{"formula": "O vacancy with added S near the interface of amorphous Al2O3 on β-Ga2O3(-201)", "case": "a-Al2O3 side of interface 1, d = 1.1 Å", "xc": "HSE06", "remark": "one site in one model", "total spin magnetization in charge state +1 [μ_B]": 1, "shortest interatomic distance from the S atom to a bonded neighbour, Al, charge state +1 [Å]": 2.221, "IAO atomic charge of S for the defect in charge state +1 [e]": 0.02, "peak single-atom spin from Hirshfeld population analysis, on S, in the +1 charge state [μ_B]": 0.62}
{"formula": "bare Co(0001) substrate", "case": "ordered monolayer of the carboxylic acid C11H5F17O2 (R-COOH → RCOO* + ½ H2, R = 1H,1H,2H,2H-perfluorodecyl), 3.17 molecules/nm², 1 per cell", "xc": "r2SCAN+rVV10 on rev-vdW-DF2 geometries", "remark": "this kind of calculation missed its lab check; such changes were mostly too negative", "work-function modification Δϕ due to the coating [eV]": 0.42}
{"formula": "In at the Σ9 (111)/(-1-15)[1-10] ATGB of fcc Cu", "case": "Cu substitutional site, 1.0 Å off the boundary plane, 1 solute/1.00 nm²", "xc": "r2SCAN", "remark": "this method missed its lab check", "impurity segregation energy with respect to the substitutional position in bulk Cu (negative = attractive) [eV]": -0.48}
{"formula": "amorphous multicomponent oxide with In, Ga and Zn cations in a mole ratio of 1:4:1", "case": "O atom (bonded to 1 In and 2 Ga at 1.81 to 2.15 Å), pristine, quenched model 6", "xc": "r2SCAN", "remark": "such values missed their lab check; a learned potential made the glass", "C_Q (e²qQ/h) of ¹⁷O [MHz]": 5.16, "quadrupole asymmetry parameter η": 0.52}
{"formula": "wurtzite gallium mononitride", "case": "defect pair of a P-for-N substitution and a S-for-N substitution, charge +1, C1 symmetry, local vibrational mode: the 2nd highest of 3, in a phonon gap", "xc": "HSE06 at r2SCAN's lattice", "remark": "its lab check passed, but had no case like this", "ν_harm [cm⁻¹]": 482}
{"formula": "amorphous In-Ga-O with In:Ga = 2:1", "case": "nearest metal to an H on metal at an O vacancy holding one H (charge -1; with two electrons trapped on metals)", "xc": "r2SCAN ΔSCF", "remark": "not checked against measurements; a learned potential made the glass; without the cell's charged background, about 0.2 eV higher per unit of positive charge; most sites may ionize in a larger cell; some sites include a lasting rearrangement of the glass; most sites are probably less stable than at charge +1", "mean In 3d core-level binding-energy shift over 8 In sites (relative to the In mean in the defect-free film) [eV]": -0.11, "In 3d CLS (min. of 8 In sites, site BE minus average In BE in the defect-free film) [eV]": -0.48, "XPS binding-energy shift of In 3d from the indium average in the defect-free film (highest value among 8 sites where the probed atom is In) [eV]": 0.59}
{"formula": "zinc-blende ZnSe", "sg": "F-43m", "case": "Cl on Se's site next to N on Se's site, charge 0, Cs symmetry, local vibrational mode: the 2nd highest of 4", "xc": "r2SCAN", "isotopic shift in harmonic frequency on replacing the defect's ¹⁴N with ¹⁵N [cm⁻¹]": -16.9}
{"formula": "elemental silicon-I", "case": "defect pair of B on a lattice site and Pt on a lattice site, spin magnetic moments of 0 and 1 μB in charge states +1 and 0, respectively", "xc": "HSE06", "remark": "such barriers missed their lab check, and real ones can be far lower", "E_b (Marcus), electron capture, q = +1 [eV]": 1.88, "ΔE_b for h⁺ capture (Marcus), initial charge state 0 [eV]": 0.11}